DFT results

When the (001) surface plane of intermetallic NiCu2Zn [P4/mmm] (treated as non-magnetic) is calculated with r2SCAN meta-GGA, the specific surface energy is 1.81 J m-2.
When the (10-11) surface plane of intermetallic Y3ZrTiSn3 [P-6c2] is calculated with r2SCAN meta-GGA, the specific surface energy is 1.33 J m-2.